Relaxed structures from a DFT study of cyclo[C(O)CCHCHCHCCHCH] adsorbed on Rh(100)

They can include metastable forms and reference structures, such as a clean host or a free molecule. Learned potentials proposed many of the starting structures, and made any amorphous part.

A slab (C8H5ORh80), relaxed in rev-vdW-DF2 with the first 48 atoms held:
94
Lattice="10.7803 0 0 0 10.7803 0 0 0 25" pbc="T T F"
Rh 0 0 6
Rh 2.695 0 6
Rh 5.39 0 6
Rh 8.085 0 6
Rh 0 2.695 6
Rh 2.695 2.695 6
Rh 5.39 2.695 6
Rh 8.085 2.695 6
Rh 0 5.39 6
Rh 2.695 5.39 6
Rh 5.39 5.39 6
Rh 8.085 5.39 6
Rh 0 8.085 6
Rh 2.695 8.085 6
Rh 5.39 8.085 6
Rh 8.085 8.085 6
Rh 1.347 1.347 7.906
Rh 4.043 1.347 7.906
Rh 6.738 1.347 7.906
Rh 9.433 1.347 7.906
Rh 1.347 4.043 7.906
Rh 4.043 4.043 7.906
Rh 6.738 4.043 7.906
Rh 9.433 4.043 7.906
Rh 1.347 6.738 7.906
Rh 4.043 6.738 7.906
Rh 6.738 6.738 7.906
Rh 9.433 6.738 7.906
Rh 1.347 9.433 7.906
Rh 4.043 9.433 7.906
Rh 6.738 9.433 7.906
Rh 9.433 9.433 7.906
Rh 0 0 9.811
Rh 2.695 0 9.811
Rh 5.39 0 9.811
Rh 8.085 0 9.811
Rh 0 2.695 9.811
Rh 2.695 2.695 9.811
Rh 5.39 2.695 9.811
Rh 8.085 2.695 9.811
Rh 0 5.39 9.811
Rh 2.695 5.39 9.811
Rh 5.39 5.39 9.811
Rh 8.085 5.39 9.811
Rh 0 8.085 9.811
Rh 2.695 8.085 9.811
Rh 5.39 8.085 9.811
Rh 8.085 8.085 9.811
Rh 4.051 1.339 11.742
Rh 1.367 1.366 11.702
Rh 9.415 1.387 11.713
Rh 4.038 4.033 11.728
Rh 6.749 4.033 11.727
Rh 1.334 6.736 11.744
Rh 4.036 6.738 11.723
Rh 6.749 6.745 11.732
Rh 9.448 6.75 11.75
Rh 1.362 9.407 11.713
Rh 4.037 9.437 11.739
Rh 6.727 9.428 11.728
Rh 9.416 9.424 11.715
Rh 6.751 1.325 11.754
Rh 1.333 4.033 11.755
Rh 9.444 4.051 11.75
Rh 0.013 0.046 13.504
Rh 5.393 2.693 13.549
Rh 5.392 5.387 13.549
Rh 5.384 8.079 13.549
Rh 2.722 2.694 13.556
Rh 8.059 2.723 13.568
Rh 0.001 5.403 13.577
Rh 2.7 5.384 13.552
Rh 8.084 5.395 13.552
Rh 2.717 8.056 13.554
Rh 8.068 8.066 13.565
Rh 5.383 10.772 13.568
Rh 0.039 2.709 13.742
Rh 0.007 8.13 13.723
Rh 2.652 10.743 13.656
Rh 8.078 10.756 13.7
C 9.502 0.468 15.017
C 1.216 10.503 15.1
C 9.818 1.819 15.478
C 0.741 9.163 15.512
C 9.105 10 15.606
C 10.094 8.902 15.663
C 0.432 2.097 15.77
C 1.329 0.908 16.037
H 9.047 2.423 15.984
H 1.421 8.511 16.079
H 9.813 8.045 16.283
H 0.656 2.952 16.416
H 8.324 9.974 16.377
O 2.069 0.893 17.012

A slab (C8H5ORh80), relaxed in rev-vdW-DF2 with the first 48 atoms held:
94
Lattice="10.7803 0 0 0 10.7803 0 0 0 25" pbc="T T F"
Rh 0 0 6
Rh 2.695 0 6
Rh 5.39 0 6
Rh 8.085 0 6
Rh 0 2.695 6
Rh 2.695 2.695 6
Rh 5.39 2.695 6
Rh 8.085 2.695 6
Rh 0 5.39 6
Rh 2.695 5.39 6
Rh 5.39 5.39 6
Rh 8.085 5.39 6
Rh 0 8.085 6
Rh 2.695 8.085 6
Rh 5.39 8.085 6
Rh 8.085 8.085 6
Rh 1.347 1.347 7.906
Rh 4.043 1.347 7.906
Rh 6.738 1.347 7.906
Rh 9.433 1.347 7.906
Rh 1.347 4.043 7.906
Rh 4.043 4.043 7.906
Rh 6.738 4.043 7.906
Rh 9.433 4.043 7.906
Rh 1.347 6.738 7.906
Rh 4.043 6.738 7.906
Rh 6.738 6.738 7.906
Rh 9.433 6.738 7.906
Rh 1.347 9.433 7.906
Rh 4.043 9.433 7.906
Rh 6.738 9.433 7.906
Rh 9.433 9.433 7.906
Rh 0 0 9.811
Rh 2.695 0 9.811
Rh 5.39 0 9.811
Rh 8.085 0 9.811
Rh 0 2.695 9.811
Rh 2.695 2.695 9.811
Rh 5.39 2.695 9.811
Rh 8.085 2.695 9.811
Rh 0 5.39 9.811
Rh 2.695 5.39 9.811
Rh 5.39 5.39 9.811
Rh 8.085 5.39 9.811
Rh 0 8.085 9.811
Rh 2.695 8.085 9.811
Rh 5.39 8.085 9.811
Rh 8.085 8.085 9.811
Rh 1.35 1.346 11.728
Rh 4.053 1.338 11.721
Rh 6.738 1.359 11.74
Rh 1.341 4.042 11.716
Rh 4.05 4.042 11.718
Rh 6.729 4.048 11.743
Rh 9.428 4.04 11.732
Rh 1.348 6.744 11.723
Rh 4.037 6.741 11.732
Rh 6.733 6.73 11.739
Rh 9.455 6.727 11.74
Rh 1.35 9.437 11.726
Rh 4.042 9.427 11.733
Rh 6.737 9.428 11.723
Rh 9.438 9.439 11.722
Rh 9.452 1.372 11.755
Rh 8.094 5.393 13.539
Rh 8.104 8.091 13.546
Rh 5.395 10.779 13.547
Rh 0.021 2.654 13.628
Rh 2.722 2.655 13.574
Rh 5.378 2.685 13.599
Rh 8.083 2.694 13.559
Rh 5.433 5.378 13.646
Rh 10.753 5.437 13.607
Rh 0.003 8.108 13.552
Rh 5.424 8.128 13.58
Rh 0.008 10.77 13.551
Rh 2.7 10.775 13.553
Rh 8.087 10.778 13.554
Rh 2.652 5.459 13.717
Rh 2.729 8.091 13.657
C 2.916 3.925 15.097
C 3.269 6.809 15.14
O 0.461 4.09 15.203
C 4.707 6.533 15.378
C 1.686 4.59 15.512
C 4.299 3.992 15.583
C 5.106 5.179 15.74
H 5.321 7.323 15.854
H 4.68 3.097 16.097
H 6.042 5.056 16.293
C 2.435 6.741 16.357
C 1.661 5.653 16.542
H 2.528 7.527 17.114
H 1.014 5.513 17.411

A slab (C8H5ORh80), relaxed in rev-vdW-DF2 with the first 48 atoms held:
94
Lattice="10.7803 0 0 0 10.7803 0 0 0 25" pbc="T T F"
Rh 0 0 6
Rh 2.695 0 6
Rh 5.39 0 6
Rh 8.085 0 6
Rh 0 2.695 6
Rh 2.695 2.695 6
Rh 5.39 2.695 6
Rh 8.085 2.695 6
Rh 0 5.39 6
Rh 2.695 5.39 6
Rh 5.39 5.39 6
Rh 8.085 5.39 6
Rh 0 8.085 6
Rh 2.695 8.085 6
Rh 5.39 8.085 6
Rh 8.085 8.085 6
Rh 1.347 1.347 7.906
Rh 4.043 1.347 7.906
Rh 6.738 1.347 7.906
Rh 9.433 1.347 7.906
Rh 1.347 4.043 7.906
Rh 4.043 4.043 7.906
Rh 6.738 4.043 7.906
Rh 9.433 4.043 7.906
Rh 1.347 6.738 7.906
Rh 4.043 6.738 7.906
Rh 6.738 6.738 7.906
Rh 9.433 6.738 7.906
Rh 1.347 9.433 7.906
Rh 4.043 9.433 7.906
Rh 6.738 9.433 7.906
Rh 9.433 9.433 7.906
Rh 0 0 9.811
Rh 2.695 0 9.811
Rh 5.39 0 9.811
Rh 8.085 0 9.811
Rh 0 2.695 9.811
Rh 2.695 2.695 9.811
Rh 5.39 2.695 9.811
Rh 8.085 2.695 9.811
Rh 0 5.39 9.811
Rh 2.695 5.39 9.811
Rh 5.39 5.39 9.811
Rh 8.085 5.39 9.811
Rh 0 8.085 9.811
Rh 2.695 8.085 9.811
Rh 5.39 8.085 9.811
Rh 8.085 8.085 9.811
Rh 6.732 1.338 11.727
Rh 1.339 1.353 11.747
Rh 9.429 1.351 11.723
Rh 1.337 4.049 11.741
Rh 4.034 4.047 11.733
Rh 9.436 4.046 11.733
Rh 6.742 4.053 11.722
Rh 1.375 6.717 11.701
Rh 4.065 6.737 11.726
Rh 9.414 6.706 11.708
Rh 6.72 9.428 11.738
Rh 9.407 9.444 11.706
Rh 1.368 9.465 11.708
Rh 4.018 1.325 11.751
Rh 6.764 6.764 11.762
Rh 4.013 9.423 11.781
Rh 5.394 2.7 13.548
Rh 8.081 2.695 13.546
Rh 10.776 8.074 13.467
Rh 5.396 0.003 13.563
Rh 8.054 0.021 13.554
Rh 2.691 2.705 13.553
Rh 10.767 2.698 13.559
Rh 2.716 5.368 13.566
Rh 5.399 5.39 13.551
Rh 8.064 5.364 13.56
Rh 5.403 8.084 13.575
Rh 10.707 10.77 13.634
Rh 2.72 0.048 13.686
Rh 10.778 5.385 13.702
Rh 2.722 8.048 13.702
Rh 8.131 8.099 13.777
C 1.259 8.433 14.997
C 9.622 7.664 15.077
C 0.883 9.792 15.431
C 10.061 6.333 15.514
C 1.676 7.203 15.601
O 1.823 10.682 15.634
C 0.713 6.085 15.651
C 9.276 8.923 15.689
C 10.229 10.052 15.651
H 9.382 5.698 16.099
H 9.982 0.15 16.256
H 1.008 5.227 16.262
H 2.447 7.207 16.383
H 8.518 8.954 16.483

A slab (C8H5ORh80), relaxed in rev-vdW-DF2 with the first 48 atoms held:
94
Lattice="10.7803 0 0 0 10.7803 0 0 0 25" pbc="T T F"
Rh 0 0 6
Rh 2.695 0 6
Rh 5.39 0 6
Rh 8.085 0 6
Rh 0 2.695 6
Rh 2.695 2.695 6
Rh 5.39 2.695 6
Rh 8.085 2.695 6
Rh 0 5.39 6
Rh 2.695 5.39 6
Rh 5.39 5.39 6
Rh 8.085 5.39 6
Rh 0 8.085 6
Rh 2.695 8.085 6
Rh 5.39 8.085 6
Rh 8.085 8.085 6
Rh 1.347 1.347 7.906
Rh 4.043 1.347 7.906
Rh 6.738 1.347 7.906
Rh 9.433 1.347 7.906
Rh 1.347 4.043 7.906
Rh 4.043 4.043 7.906
Rh 6.738 4.043 7.906
Rh 9.433 4.043 7.906
Rh 1.347 6.738 7.906
Rh 4.043 6.738 7.906
Rh 6.738 6.738 7.906
Rh 9.433 6.738 7.906
Rh 1.347 9.433 7.906
Rh 4.043 9.433 7.906
Rh 6.738 9.433 7.906
Rh 9.433 9.433 7.906
Rh 0 0 9.811
Rh 2.695 0 9.811
Rh 5.39 0 9.811
Rh 8.085 0 9.811
Rh 0 2.695 9.811
Rh 2.695 2.695 9.811
Rh 5.39 2.695 9.811
Rh 8.085 2.695 9.811
Rh 0 5.39 9.811
Rh 2.695 5.39 9.811
Rh 5.39 5.39 9.811
Rh 8.085 5.39 9.811
Rh 0 8.085 9.811
Rh 2.695 8.085 9.811
Rh 5.39 8.085 9.811
Rh 8.085 8.085 9.811
Rh 6.751 1.33 11.737
Rh 1.366 1.36 11.708
Rh 9.422 1.389 11.71
Rh 4.029 4.023 11.729
Rh 6.745 4.037 11.718
Rh 9.446 4.051 11.745
Rh 1.329 6.736 11.74
Rh 4.04 6.734 11.713
Rh 6.75 6.744 11.728
Rh 9.445 6.753 11.747
Rh 1.37 9.414 11.726
Rh 4.034 9.436 11.734
Rh 6.731 9.421 11.714
Rh 9.433 9.432 11.716
Rh 4.048 1.335 11.751
Rh 1.331 4.022 11.763
Rh 10.774 0.047 13.529
Rh 5.407 2.697 13.537
Rh 2.695 5.395 13.546
Rh 5.393 5.388 13.544
Rh 8.082 5.395 13.548
Rh 2.719 8.02 13.544
Rh 5.387 8.072 13.547
Rh 5.409 10.76 13.547
Rh 8.048 2.724 13.56
Rh 2.735 2.781 13.627
Rh 10.776 5.413 13.579
Rh 8.064 8.065 13.564
Rh -0.001 8.122 13.738
Rh 2.744 10.637 13.743
Rh 8.054 10.76 13.672
Rh 10.761 2.731 13.767
C 9.432 0.457 15.016
C 1.215 10.402 15.089
O 2.62 1.445 15.304
C 1.364 1.028 15.476
C 9.746 1.788 15.535
C 0.648 9.128 15.558
C 9.012 9.983 15.584
C 9.996 8.887 15.663
C 0.36 2.045 15.77
H 8.999 2.357 16.105
H 1.306 8.455 16.124
H 9.7 8.029 16.275
H 8.219 9.958 16.344
H 0.691 2.886 16.386

A slab (C8H5ORh80), relaxed in rev-vdW-DF2 with the first 48 atoms held:
94
Lattice="10.7803 0 0 0 10.7803 0 0 0 25" pbc="T T F"
Rh 0 0 6
Rh 2.695 0 6
Rh 5.39 0 6
Rh 8.085 0 6
Rh 0 2.695 6
Rh 2.695 2.695 6
Rh 5.39 2.695 6
Rh 8.085 2.695 6
Rh 0 5.39 6
Rh 2.695 5.39 6
Rh 5.39 5.39 6
Rh 8.085 5.39 6
Rh 0 8.085 6
Rh 2.695 8.085 6
Rh 5.39 8.085 6
Rh 8.085 8.085 6
Rh 1.347 1.347 7.906
Rh 4.043 1.347 7.906
Rh 6.738 1.347 7.906
Rh 9.433 1.347 7.906
Rh 1.347 4.043 7.906
Rh 4.043 4.043 7.906
Rh 6.738 4.043 7.906
Rh 9.433 4.043 7.906
Rh 1.347 6.738 7.906
Rh 4.043 6.738 7.906
Rh 6.738 6.738 7.906
Rh 9.433 6.738 7.906
Rh 1.347 9.433 7.906
Rh 4.043 9.433 7.906
Rh 6.738 9.433 7.906
Rh 9.433 9.433 7.906
Rh 0 0 9.811
Rh 2.695 0 9.811
Rh 5.39 0 9.811
Rh 8.085 0 9.811
Rh 0 2.695 9.811
Rh 2.695 2.695 9.811
Rh 5.39 2.695 9.811
Rh 8.085 2.695 9.811
Rh 0 5.39 9.811
Rh 2.695 5.39 9.811
Rh 5.39 5.39 9.811
Rh 8.085 5.39 9.811
Rh 0 8.085 9.811
Rh 2.695 8.085 9.811
Rh 5.39 8.085 9.811
Rh 8.085 8.085 9.811
Rh 6.734 1.332 11.726
Rh 9.444 1.345 11.72
Rh 1.369 1.36 11.747
Rh 1.351 4.033 11.735
Rh 4.047 4.029 11.702
Rh 6.762 4.016 11.714
Rh 9.428 4.05 11.743
Rh 6.746 6.737 11.721
Rh 9.421 6.73 11.748
Rh 1.327 6.759 11.71
Rh 4.033 6.771 11.695
Rh 1.355 9.442 11.736
Rh 4.045 9.443 11.739
Rh 6.72 9.407 11.749
Rh 9.416 9.408 11.74
Rh 4.05 1.367 11.764
Rh 8.135 2.625 13.542
Rh 0.004 5.391 13.544
Rh 2.65 5.434 13.536
Rh 8.087 10.773 13.545
Rh 0.005 0.003 13.551
Rh 2.693 0.019 13.568
Rh 0.02 2.691 13.56
Rh 5.363 5.355 13.561
Rh 0.005 8.088 13.553
Rh 2.682 8.105 13.568
Rh 8.084 8.156 13.633
Rh 5.391 10.765 13.564
Rh 5.448 2.632 13.688
Rh 2.756 2.769 13.694
Rh 5.346 8.068 13.663
Rh 8.125 5.25 13.751
C 3.923 5.263 15.047
C 6.597 4.862 15.079
O 7.739 6.858 15.263
C 6.527 6.29 15.401
C 3.647 3.881 15.489
C 6.2 3.54 15.565
C 4.844 3.072 15.727
C 5.366 7.131 15.729
C 4.079 6.504 15.77
H 6.977 2.94 16.056
H 2.824 3.734 16.206
H 4.71 2.154 16.307
H 5.561 8.012 16.352
H 3.308 6.869 16.459
